Calculated properties

crystal, space group, system, functional, remark, result
chalcopyrite MgP2Sn, -, "Vac_P^{0} center, phosphorus chemical potential at its upper limit", r2SCAN meta-GGA, -, E_f 2.14 eV
MgCu2-type Pt2Y, -, "(1 1 0) facet, top layer Pt, then YPt and, on the other side, top layer YPt, then Pt", r2SCAN meta-GGA, -, surface energy averaged over both terminations 1.60 J m-2; mean tensile surface stress τ (in-plane average) 0.2 N/m
BaO6PtTe, #149, "(0001) facet, top layer half a plane of Ba, then 3 O, from the bulk band edges", r2SCAN meta-GGA, -, ionization potential 3.32 eV
h-boron nitride, #194, N_B–H_i pair, HSE06 hybrid DFT, some electrons of N_B–H_i(-3) may be the host's own; N_B–H_i(-3) may not be converged, magnetic moment (q = -3) 0 μB
GaAl3N4, P-43m, Si on Al's site, r²SCAN with HSE06 band edges, -, (+/0) level relative to the valence band maximum 4.53 eV; (+/0) level's depth below the conduction band minimum 0.10 eV
N3NbSr2, #15, "(1 0 -1) facet, top layer SrNb, then N", r2SCAN meta-GGA, -, empty surface state depth below EC 1.68 eV; mean of the two principal surface stresses (tension positive) 0.6 N/m
Cd3S2Se, #43, "N_S center, at (0, 0, 0.63), Wyckoff 8a", r²SCAN+rVV10 with HSE06 band edges, -, (0/-) level relative to the valence band maximum 0.56 eV; (0/-) level's depth below the conduction band minimum 1.33 eV
C9H7NO4Zn, #15, "Vac_C center, Wyck. 8f, x/a = 0.22, y/b = 0.28, z/c = 0.77", DD-RSH-CAM, further charges may be stable, (2+/0) level relative to the valence band maximum 2.79 eV; (2+/0) level's depth below the conduction band minimum 3.60 eV; (0/2-) level relative to the valence band maximum 6.03 eV; (0/2-) level's depth below the conduction band minimum 0.36 eV
Rb2Te3, #62, "F_Te center, Wyckoff position 4c at (0.24, 0.25, 0.78)", r²SCAN+rVV10 with HSE06 band edges, -, (0/-) level relative to the valence band maximum 0.66 eV; (0/-) level's depth below the conduction band minimum 0.72 eV
AgInSeTe, #9, "(1 1 0) facet, top layer Se, then In, Se and In, from the bulk band edges", HSE06 hybrid DFT, -, electron affinity 4.93 eV
chalcopyrite-type zinc germanium phosphide, -, "Sb_Ge center, at the allowed chemical potentials that minimize its formation energy", r²SCAN with HSE06 band edges, -, formation energy ΔEf with the Fermi level at the center of the bandgap 1.30 eV
AgZnGaS3, Cm, "Sr on Ag's site, in the growth that favours it most", r²SCAN with HSE06 band edges, -, defect formation energy of the +1 charge state for EF at the valence band edge 0.76 eV; defect formation energy of the 0 charge state for EF at the valence band edge 2.66 eV; defect formation energy of the -1 charge state for EF at the valence band edge 5.13 eV
AsSc4Te4, #12, "(1 0 1) facet, top layer ScTe2 (out of AsSc4Te4), then Sc3AsTe2 (out of AsSc4Te4) and AsSc4Te4", r²SCAN+rVV10, -, mean of the two principal surface stresses (tension positive) 0.0 N/m
Fe5Si, P-3m1, "(01-12) surface, ending in Fe5Si over Fe5Si", r2SCAN meta-GGA, -, workfunction 4.75 eV
ordered Mg0.5Cd0.5SnP2, #82, "(0 0 1) facet, top layer half a plane of P, then CdSn, from the bulk band edges", r²SCAN+rVV10, -, ionization potential 5.58 eV
PbO, Fmm2, -, r²SCAN+rVV10, -, "calculated Eg (monolayer) 2.92 eV; calculated Eg,dir (monolayer) 2.98 eV; calculated energy gap of an isolated layer including spin–orbit effects 2.70 eV"
ThCr2Si2-type As2BaRu2, -, -, r2SCAN meta-GGA, -, Ru–As nearest-neighbor distance 2.42 Å; Ba–As nearest-neighbor distance 3.49 Å
monoclinic silicon arsenide, -, "Se_As center, 4i site at (0.04, 0, 0.32), under the growth conditions most favorable for the defect", r²SCAN+rVV10 with HSE06 band edges, -, formation energy ΔEf with the Fermi level at the center of the bandgap 0.92 eV
P2S6Zn, #15, "Vac_S center, Wyck. 8f, x/a = 0.13, y/b = 0.29, z/c = 0.1", DD-RSH-CAM, further charges may be stable, (2+/0) level relative to the valence band maximum 1.25 eV; (2+/0) level's depth below the conduction band minimum 2.35 eV
Ca4PdN2, Cmcm, self-trapped hole, r2SCAN meta-GGA, no self-trapped carrier was found, trapping energy E_trap 0.00 eV
Ag2CdS2Se2Sn, #42, Vac_Sn center, r²SCAN+rVV10 with HSE06 band edges, -, (2+/+) level relative to the valence band maximum 0.33 eV; (2+/+) level's depth below the conduction band minimum 0.58 eV; (+/0) level relative to the valence band maximum 0.63 eV; (+/0) level's depth below the conduction band minimum 0.28 eV
Sr2Cr3O8, P-1, "(001) surface, ending in Sr over 4 O", r²SCAN+U, -, γ_surf 1.05 J m-2
CaIn2S4 (calcium indium sulfide), #66, "N_S center, Wyckoff position 8l (0.21, 0.93, 0)", HSE06 hybrid DFT, -, (2+/+) level relative to the valence band maximum 0.72 eV; (2+/+) level's depth below the conduction band minimum 2.39 eV; (+/-) level relative to the valence band maximum 1.34 eV; (+/-) level's depth below the conduction band minimum 1.77 eV
cuprite cuprous oxide, -, "N_i diffusion, 1- charge state", RPA+ on HSE06's orbitals, "At the lowest form the closed shell isn't the lowest electronic state; In HSE06 the form with 2 unpaired electrons is 0.26 eV lower, and its own barrier is 1.32 eV; this method missed its lab check", 3D migration barrier 1.33 eV